Computed values

crystal	case	theory	remark	result
amorphous SiO$_{2}$ film surface with an areal OH density of 4.1/nm²	dichlorobis(cyclopentadienyl)hafnium adsorbed on a full inhibitor layer of acetic acid (bound by AcOH + OH* → C2H3O2* + H2O; 3.4 per nm²), A = 1.45 nm² per cell	optB88-vdW//r2SCAN+rVV10	not checked against measurements; one patch of a glass that a learned potential made; the slab has a lower form	molecular adsorption energy, E(surface + molecule) − E(surface) − E(molecule) -1.17 eV
bare Mo(110)	reaction MoCp2H2 → C10H11Mo* + H* (by C-H scission; MoCp2H2 = bis(cyclopentadienyl)dihydridomolybdenum) at a full inhibitor layer of acetylacetone (enol) (bound by Hacac → C5H7O2* + ½ H2; 3.3 per nm²), 1.54 nm² cell, gas at 10 Pa	transition-state theory on rev-vdW-DF2//r2SCAN+rVV10	not checked against measurements; a higher saddle may lie on the way; with estimated vibrations	Arrhenius parameter E$_{a}$ for the rate constant from the adsorbed state at 250 °C 3.52 eV; lg(k/s⁻¹) for the reaction starting from the adsorbed state, 250 °C -22.0; log10 of the reaction probability at 250 °C -35.1